Computed values

Pb5Sn2Se7 [Immm], ordered Immm structure with 48% unlike-atom pairs
functional: SOGGA11
energy relative to the Immm order with 43% unlike pairs: 0.733 meV/atom